Computed values

Compound  Symmetry  System  Functional  Remark  Ground-state charge of the core-segregated defect with EF at the middle of the band gap [e]  Ground-state charge of the defect in bulk material away from the dislocation, EF at the middle of the band gap [e]  Fermi level above the bulk VBM at which the defect at the core changes between charge states 0 and -1 [eV]  (+1/0) transition level above the bulk valence band maximum for the defect in bulk material [eV]  (0/-1) transition level above the bulk valence band maximum for the defect in bulk material [eV]  (-1/-2) transition level above the bulk valence band maximum for the defect in bulk material [eV]
carborundum  P63mc  Cr substituting for Si at the C-core vacancy-type Frank partial dislocation, polytype 4H, Burgers vector b = 1/4[0001], line sense ⟨11-20⟩, fault lying in (0001), best core structure located, defects 12.3 Å apart along the core  HSE06 on r2SCAN geometries  not checked against measurements  0.00  0.00  1.70  0.03  2.38  3.01